Q: What does HSE06 ΔSCF on r2SCAN+rVV10 geometries give for a C atom (in C2H6NSi; bonded to 2 H, N and Si) of the adsorbed product of the step O-SiH(NMe2)2* → O-SiH(NMeCH2)* + HNMe2 (earlier: SiH(NMe2)3 binds at O-H and loses NMe2 as HNMe2) on amorphous SiO2 surface at a coverage of 4.1 OH per nm² (coverage 0.69 × 10¹⁴ cm⁻²) (remark: its lab check passed, but had no case like this; one small patch, and a learned potential made the glass; the surface is metastable, as it has a lower form; the product may have lower forms)?
A: The BE(C 1s) relative to E_vac of the surface prior to adsorption (single-line experimental calibration) is 290.87 eV.

Q: What does PBEsol ΔSCF on r2SCAN+rVV10 geometries give for a C atom (bonded to H, O and 2 C) of intact adsorbed iPrOH on Mo(110) with half a monolayer of O adsorbed at three-fold hollows in a (2×1) pattern (coverage 0.89 × 10¹⁴ cm⁻²)?
A: The C 1s core-electron binding energy (CEBE) from E_F on a scale anchored to one measured line is 286.76 eV.

Q: What does r2SCAN ΔSCF on r2SCAN+rVV10 geometries give for a C atom (in C2H5; bonded to 2 H and C, and to 2 Ru of the surface) of reacted ZnEt2 (split into C2H5Zn (on Ru) and C2H5 (on Ru)) on bare RuAl (110) substrate (coverage 1.00 × 10¹⁴ cm⁻²) (remark: its lab check passed, but had no case like this; other products may be lower)?
A: The C 1s core-electron binding energy (CEBE) from E_F on a scale anchored to one measured line is 284.68 eV.

Task: estimate the HSE06 ΔSCF on r2SCAN+rVV10 geometries result for a C atom (in C3H7Cl2Si; bonded to 2 H, C and Si) of the adsorbed product of the step N-H* + Si(nPr)Cl3 → N-Si(nPr)Cl2* + HCl on (0001) surface of β-Si3N4 with NH2 and NH coverages of 6.0 and 6.0 nm⁻² (coverage 0.67 × 10¹⁴ cm⁻²) (remark: its lab check passed, but had no case like this; the product may have lower forms).
Answer: BE(C 1s) relative to E_vac of the surface prior to adsorption (single-line experimental calibration) 288.74 eV

Q: What does r2SCAN ΔSCF on r2SCAN+rVV10 geometries give for a C atom (in C2H5Al; bonded to 3 H and C) of reacted AlEt3 (split into C2H5Al (on W) and 2 × C2H5 (on W)) on bare W(110) (coverage 0.88 per nm²) (remark: its lab check passed, but had no case like this; other products may be lower; the hole is probably overscreened in this small cell; a charge-transfer final state, so the main line may lie higher)?
A: The C 1s core-electron binding energy (CEBE) from E_F on a scale anchored to one measured line is 285.06 eV.

Q: What does HSE06 ΔSCF on r2SCAN+rVV10 geometries give for a C atom (bonded to 2 H, O and C) of gaseous ethanol (EtOH) (isolated molecular species)?
A: The carbon 1s ionisation energy referred to the vacuum level and calibrated against one measured line is 292.38 eV and the C 1s binding energy shift relative to C bonded to 4 H in gas-phase CH4 is 1.54 eV.

Q: What does r2SCAN ΔSCF on r2SCAN+rVV10 geometries give for a C atom (in C2H5; bonded to 3 H and C) of reacted GaEt3 (split into C4H10Ga (on Ru) and C2H5 (on Ru)) on (2×2)-O_hcp/Ru(0001) at θ_O = 0.25 (coverage 0.99 × 10¹⁴ cm⁻²) (remark: its lab check passed, but had no case like this; other products may be lower)?
A: The C 1s core-electron binding energy (CEBE) from E_F on a scale anchored to one measured line is 283.73 eV.

Q: What does r2SCAN ΔSCF on r2SCAN+rVV10 geometries give for a C atom (in C2H6Ga; bonded to 3 H and Ga; C-Ga 1.96 Å) of reacted GaMe3 (split into C2H6Ga (on O) and CH3 (on Ga)) on bare, unpassivated amorphous InGaZnO4 (coverage 0.86 × 10¹⁴ cm⁻²) (remark: its lab check passed, but had no case like this; one small patch, and a learned potential made the glass; other products may be lower)?
A: The BE(C 1s) relative to E_vac of the surface prior to adsorption (single-line experimental calibration) is 289.51 eV.

Q: What does PBEsol ΔSCF on r2SCAN+rVV10 geometries give for a C atom (bonded to 3 H and C; one of 2 alike) of gaseous tricarbonyl(2,3-dimethylbutadiene)ruthenium (Ru(dmbd)(CO)3) (isolated molecular species) (remark: its lab check passed, but lacked some of these elements)?
A: The carbon 1s ionisation energy referred to the vacuum level and calibrated against one measured line is 290.91 eV and the C 1s binding energy shift relative to C bonded to 4 H in gas-phase CH4 is 0.07 eV.

Q: What does PBEsol ΔSCF on r2SCAN+rVV10 geometries give for a C atom (in C2H6N; bonded to 3 H and N; one of 2 alike) of the adsorbed product of the step Hf(NMe2)4 → Hf(NMe2)3* + NMe2* on bare (111)-oriented rhodium surface (coverage 1.01 × 10¹⁴ cm⁻²) (remark: its lab check passed, but had no case like this; the product may have lower forms)?
A: The C 1s core-electron binding energy (CEBE) from E_F on a scale anchored to one measured line is 285.10 eV.

Task: estimate the r2SCAN ΔSCF on r2SCAN+rVV10 geometries result for a C atom (bonded to H, C and S, and to Ni of the surface) of intact adsorbed thiophene on bare NiSi(010), in the setting Pnma, whose b is the shortest axis (coverage 0.89 per nm²) (remark: its lab check passed, but had no case like this; the thin slab distorts; the surface is metastable, as it has a lower form).
Answer: C 1s core-electron binding energy (CEBE) from E_F on a scale anchored to one measured line 284.89 eV

Q: What does PBEsol ΔSCF on r2SCAN+rVV10 geometries give for a C atom (in C6H18N3Sn; bonded to 3 H and N; C-N 1.48 Å; one of 5 alike) of the adsorbed product of the step O-H* + Sn(NMe2)4 → O-Sn(NMe2)3* + HNMe2 on hydroxylated monoclinic HfO2 (001) facet with 7.6 μ-OH groups per nm² (coverage 0.95 × 10¹⁴ cm⁻²) (remark: its lab check passed, but had no case like this; the product may have lower forms)?
A: The BE(C 1s) relative to E_vac of the surface prior to adsorption (single-line experimental calibration) is 290.13 eV.

Q: What does PBEsol ΔSCF on r2SCAN+rVV10 geometries give for a C atom (in C3H9Si; bonded to 3 H and Si; one of 3 alike) of the adsorbed product of the step N-H* + SiMe3(NMe2) → N-SiMe3* + HNMe2 on GaN(10-10) with one NH2 adsorbed at each top-layer Ga site and one H at each top-layer N site (coverage 1.01 × 10¹⁴ cm⁻²) (remark: its lab check passed, but had no case like this; the product may have lower forms)?
A: The BE(C 1s) relative to E_vac of the surface prior to adsorption (single-line experimental calibration) is 288.26 eV.

Q: What does r2SCAN ΔSCF on r2SCAN+rVV10 geometries give for a C atom (bonded to 2 H, O and C) of intact adsorbed BuOH on bare (111)-oriented copper surface (coverage 1.14 × 10¹⁴ cm⁻²) (remark: its lab check passed, but had no case like this)?
A: The C 1s core-electron binding energy (CEBE) from E_F on a scale anchored to one measured line is 286.51 eV.

Q: What does HSE06 ΔSCF on r2SCAN+rVV10 geometries give for a C atom (in C2H6N; bonded to 3 H and N; one of 2 alike) of reacted Ta(NMe2)5 (split into C8H24N4Ta (on Al and O) and C2H6N (on Al)) on clean α-Al2O3(0001) (coverage 0.73 × 10¹⁴ cm⁻²) (remark: its lab check passed, but had no case like this; other products may be lower)?
A: The BE(C 1s) relative to E_vac of the surface prior to adsorption (single-line experimental calibration) is 289.98 eV.

Q: What does r2SCAN ΔSCF on r2SCAN+rVV10 geometries give for a C atom (bonded to 3 H and Al; one of 2 alike) of intact adsorbed AlMe2(OiPr) on clean Si(100)-p(2×2) surface with asymmetric dimers (coverage 0.85 × 10¹⁴ cm⁻²) (remark: its lab check passed, but had no case like this; at best metastable, as a reacted form is lower)?
A: The BE(C 1s) relative to E_vac of the surface prior to adsorption (single-line experimental calibration) is 288.27 eV.

Task: estimate the RPBE ΔSCF on r2SCAN+rVV10 geometries result for a C atom (bonded to 2 C and O) of intact adsorbed acetylacetone (enol) on bare (111)-oriented aluminum surface (coverage 0.91 × 10¹⁴ cm⁻²) (remark: its lab check passed, but had no case like this).
Answer: C 1s core-electron binding energy (CEBE) from E_F on a scale anchored to one measured line 285.60 eV

Task: estimate the r2SCAN ΔSCF on r2SCAN+rVV10 geometries result for a C atom (in C5H9N2, which has no bond to the surface; bonded to H, C and N; one of 2 alike) of reacted 1,3-dimethylimidazol-2-ylidene (turned into C5H9N2 (with H from the slab, with no bond to the surface)) on TiN(111) with a complete O monolayer at the would-be N positions and 1/3 ML of H bound to O (coverage 1.08 × 10¹⁴ cm⁻²) (remark: its lab check passed, but had no case like this; an idealized termination; other products may be lower; the hole is probably overscreened in this small cell; a charge-transfer final state, so the main line may lie higher).
Answer: C 1s core-electron binding energy (CEBE) from E_F on a scale anchored to one measured line 286.63 eV

Task: estimate the r2SCAN ΔSCF on r2SCAN+rVV10 geometries result for a C atom (in C3H9Si; bonded to 3 H and Si; one of 3 alike) of the adsorbed product of the step SiMe3(NMe2) → SiMe3* + NMe2* on bare (111)-oriented palladium surface (coverage 0.95 × 10¹⁴ cm⁻²) (remark: its lab check passed, but had no case like this; the product may have lower forms).
Answer: C 1s core-electron binding energy (CEBE) from E_F on a scale anchored to one measured line 283.39 eV

Q: What does r2SCAN ΔSCF on r2SCAN+rVV10 geometries give for a C atom (bonded to 2 F) of gaseous difluorocarbene (CF2) (isolated molecular species)?
A: The carbon 1s ionisation energy referred to the vacuum level and calibrated against one measured line is 298.20 eV, the C 1s binding energy shift relative to C bonded to 4 H in gas-phase CH4 is 7.36 eV, the initial-state component of the C 1s binding energy shift with respect to C coordinated by 4 H atoms in gaseous CH4 is 6.24 eV and the C 1s final-state shift (screening part only) vs. C bonded to 4 H in CH4(g) is 1.12 eV.